Computed values

PBE0-D3(BJ)//ωB97X-D3(BJ) predicts that the gas-phase dissociative ionization e⁻ + SF4Cl → SF4⁺ + Cl + 2 e⁻ (remark: not checked against measurements) has a thermochemical threshold energy at 0 K of 11.97 eV.

B2GP-PLYP-D3(BJ)//ωB97X-D3(BJ) gives dissociative electron capture by gaseous HfFCl2 to give HfCl2⁻ and atomic fluorine (remark: not checked against measurements) a thermochemical threshold energy at 0 K of 5.45 eV.

CCSD(T)//ωB97X-D3(BJ) predicts that the gas-phase electron-impact dissociative ionization e + MoF3Cl2 → MoF2Cl2⁺ + F + 2e (remark: not checked against measurements; some of this molecule's thresholds have a large triples correction) has a thermochemical threshold energy at 0 K of 12.76 eV.

ωB97M-V//ωB97X-D3(BJ) gives the gas-phase dissociative ionization e⁻ + AlMe2(dmp) → AlMe2 + dmp⁺ (rearranged) + 2 e⁻ (dmp: 3-dimethylaminopropyl) (remark: not checked against measurements) a thermochemical threshold energy at 0 K of 9.42 eV.

ωB97M-V//ωB97X-D3(BJ) gives dissociative electron attachment to gas-phase SnCl(OH)3 producing SnCl(OH)2⁻ and OH (remark: not checked against measurements) a thermochemical threshold energy at 0 K of 0.22 eV.

PBE0-D3(BJ)//ωB97X-D3(BJ) predicts that the gas-phase dissociative ionization e⁻ + MoOF3 → MoOF2⁺ + F + 2 e⁻ (remark: not checked against measurements) has a thermochemical threshold energy at 0 K of 14.13 eV.

PBE0-D3(BJ)//ωB97X-D3(BJ) predicts that the gas-phase dissociative ionization e⁻ + Co(CO) → Co + CO⁺ + 2 e⁻ (remark: not checked against measurements) has a thermochemical threshold energy at 0 K of 15.06 eV.

B2GP-PLYP-D3(BJ)//ωB97X-D3(BJ) gives the gas-phase dissociative ionization e⁻ + Ga(tBu)2 → Ga(tBu)⁺ + tBu + 2 e⁻ (remark: not checked against measurements) a thermochemical threshold energy at 0 K of 7.80 eV.

CCSD(T)//ωB97X-D3(BJ) gives the gas-phase dissociative electron attachment e⁻ + SiCpCl → SiCl + Cp⁻ (remark: not checked against measurements) a thermochemical threshold energy at 0 K of 1.35 eV.

ωB97M-V//ωB97X-D3(BJ) gives dissociative electron capture by gaseous RuHF to give RuF⁻ and atomic hydrogen (remark: not checked against measurements; a ground state's spin is unsure) a thermochemical threshold energy at 0 K of 1.42 eV.

ωB97M-V//ωB97X-D3(BJ) gives the gas-phase dissociative ionization e⁻ + Pt(cod) → Pt⁺ + cod + 2 e⁻ (cod: 1,5-cyclooctadiene) (remark: not checked against measurements; far from the other functionals; includes a large, rough spin-orbit shift) a thermochemical threshold energy at 0 K of 10.90 eV.

PBE0-D3(BJ)//ωB97X-D3(BJ) predicts that the gas-phase dissociative ionization e⁻ + AlCl2(OH2) → AlCl(OH2) + Cl⁺ + 2 e⁻ (remark: not checked against measurements) has a thermochemical threshold energy at 0 K of 16.57 eV.